Crystal & Space group & System & Method & Remark & Result \\
\hline
RhAl3 & P4_2/mnm, tetragonal & point defect V(Al)^{×} (8-fold site), periodic cell with 32 atoms & rev-vdW-DF2 & - & density of states N(E) averaged over approximately E_F ± 0.4 eV 0.289 states/eV per atom \\
TaW4N5 & P-6m2, hexagonal & point defect Se(N) (site 1 of 3), 1 out of 20 & r2SCAN & doubtful: the cells may differ in a second way, such as a distortion that only some of them made, so their differences needn't come from the stated change & density of states N(E) averaged over approximately E_F ± 0.4 eV 0.391 states/eV per atom \\
La4Sn3 & I-43d & neutral Sn vacancy, 28-atom cell & r2SCAN & - & density of states N(E) averaged over approximately E_F ± 0.4 eV 0.795 states/eV per atom \\
RbMo3Se3 & P6_3/m, hexagonal & (0001)-oriented surface, 4.5-Å-thick slab & PBEsol & - & ionization potential (IP) 4.31 eV \\
GdSI & Pmmn, orthorhombic & sheet, 2L & rVV10+SOC & - & total magnetic moment per atom 2.32 μB per atom \\
La2BiTe & I4_1/amd, tetragonal & point defect La(i)^{×}, 32-atom supercell, referenced to the pure elements & PBEsol & - & formation enthalpy 3.74 eV \\
HfMoN2 & Pnma & (100) surface, 5.4 Å film & HSE12s & doubtful: it includes the strain energy of another functional's geometry & surface energy 3.04 J m⁻² \\
Tl4ZrTe4 & C2/m & - & PBEsol & - & volume per atom 32.2 A^3/atom \\
Pd2Cu7AlSn2 & Imm2, orthorhombic & - & HSE06 & doubtful: it includes the strain energy of another functional's geometry & mixing energy relative to Pd2Cu7Sn3 and Pd2Cu7Al3 in the Imm2 structure 6.032 meV atom⁻¹ \\
Y2CS & P6_3/mmc, hexagonal & (11-20)-oriented surface, 9.2-Å-thick slab & r2SCAN & - & ionization potential (IP) 3.30 eV \\
MgY5Sc4 & P4/mmm, tetragonal & (110)-oriented surface, 9.7-Å-thick slab & PBEsol & - & work function 2.97 eV \\
CaIn2SnBi2 & Pmc2_1, orthorhombic & (110)-oriented surface, 8.6-Å-thick slab & PBEsol & doubtful & density of states N(E) averaged over approximately E_F ± 0.2 eV 0.194 states/eV per atom \\
Ge5Si & P-62m & (10-10) surface, 11.9 Å film, hydrogen-capped & SCAN & doubtful: it includes the strain energy of another functional's geometry & γ (relative to bulk and molecular H2) 0.384 J m⁻² \\
CaYSe2 & R-3m, rhombohedral & point defect Cl(Se), 1 out of 14 & SevenNet-0 (machine-learned potential) & - & substitution energy E_sub 0.95 eV \\
Nb4W2RuCu & R-3m, rhombohedral & point defect Mo(W), 1 out of 8 & PBEsol & - & substitution energy E_sub -0.23 eV \\
Sr2NiGe2 & C2/m & - & PBEsol & - & density of states N(E) averaged over approximately E_F ± 0.2 eV 0.650 states/eV per atom \\
TiAg2Al9 & P4/mmm, tetragonal & point defect V(Ag)^{×}, periodic cell with 48 atoms & HSE06 & - & density of states N(E) averaged over approximately E_F ± 0.4 eV 0.332 states/eV per atom \\
MnFeSi2 & Fm-3m, cubic & point defect Ni(Mn), 1 out of 8 & r2SCAN+rVV10 & - & density of states N(E) averaged over approximately E_F ± 0.4 eV 0.577 states/eV per atom \\
LaOAt & - & neutral At vacancy in a sheet, 24-atom cell & PBEsol & doubtful & ionization potential (IP) 3.27 eV \\
Zn4STe3 & P3m1, trigonal & point defect Au(Zn) (site 4 of 4), 1 out of 16 & DD-r2SCANH & doubtful & computed widest DOS gap near the Fermi level E_F 0.869 eV; total spin moment per cell 0.000 μ_B; largest local magnetic moment (spin contribution) 0.000 μ_B \\
AuGa & Pnma, orthorhombic & (110)-oriented surface, 7.8-Å-thick slab & PBEsol & - & work function 4.40 eV \\
Mg14InSn & P4/mmm & Cd substituting for Mg (site 2 of 5), 1 in 28 & PBEsol & - & substitution energy E_sub -0.30 eV \\
rhombohedral trinickel diselenide & - & (10-10)-oriented surface, 6.9-Å-thick slab & HSE06 & doubtful: it includes the strain energy of another functional's geometry & surface energy 0.79 J m⁻² \\
PbCdSn2Se4 & P-1, triclinic & point defect Al(Pb), 1 out of 4 & r2SCAN & - & cell parameter a 4.261 angstrom; lattice parameter b 7.307 angstrom; unit-cell parameter c 7.281 angstrom; mean dopant-site bond length (CN = 6) 2.615 angstrom; relative variation of the volume per atom -1.121 % \\